When monoclinic FeCN3H6S2 [C2/m] is calculated with r2SCAN+rVV10, the magnetic moment per atom is 0.00 Bohr magnetons per atom.
We ran r²SCAN on monoclinic Pb2MgIrO6 [C2/m] and found that its bulk modulus K is 138 GPa.
When monoclinic RuIrO3 [P21/m] is calculated with r²SCAN (remark: the magnetic order is undecided), the maximum local moment m_max is 0.95 Bohr magnetons, the spontaneous magnetization is 0.05 T and the unsigned degree of spin polarisation at E_F is 41 %.
We ran r²SCAN on the (120) surface of ZnZrN2 [Pna21] and found that its surface energy is 1.65 J/m2.